{"compound": "trigonal Ru2RhAl3(10-10) surface", "space_group": "P-3m1, no. 164", "system": "10.9 Å slab", "method": "DFT-PBEsol", "density of states within about 0.2 eV of the Fermi level [states/eV per atom]": 0.656}
{"compound": "monoclinic IrBiO4(001) surface", "space_group": "P21/c, no. 14", "system": "11.0 Å slab", "method": "N12", "density of states within about 0.2 eV of the Fermi level [states/eV per atom]": 0.621}
{"compound": "cubic ordered W0.5Mo0.5(111) surface", "space_group": "Fd-3m, no. 227", "system": "7.3 Å slab", "method": "r2SCAN+SOC", "density of states within about 0.2 eV of the Fermi level [states/eV per atom]": 0.815}
{"compound": "orthorhombic Ca2Pd4SnGe3", "space_group": "C222, no. 21", "system": "Zn_Ge (4-fold site), on 1 of 9 sublattice sites", "method": "DFT-r2SCAN", "lattice constant a [Å]": 6.038, "lattice constant b [Å]": 6.033, "lattice constant c [Å]": 10.69, "mean distance from the doped site to its 4 nearest neighbours [Å]": 2.708, "change in volume per atom [%]": -0.412}
{"compound": "TaNb2Si4Ge2", "space_group": "P1", "method": "DFT-r2SCAN", "mean distance from Si to its 10 nearest neighbours [Å]": 2.723}
{"compound": "tetragonal MoOBr4", "space_group": "I4, no. 79", "system": "neutral V_O, supercell size: 30 atoms", "method": "r2SCAN+rVV10", "net spin moment of the cell [μB]": 2, "largest spin moment on one atom [μB]": 0.682}
{"compound": "CaGa2As2O7", "space_group": "R32", "system": "S substituting for O (2-fold site), 4.76% S", "method": "DFT-HSE06", "theoretical widest gap near the Fermi level [eV]": 4.600, "theoretical gap between filled and empty levels [eV]": 4.600}
{"compound": "MgPd6Zn5", "space_group": "Cmmm", "system": "(010) surface, 18.4 Å film", "method": "r2SCAN+D3(BJ)", "theoretical band gap [eV]": 0.00}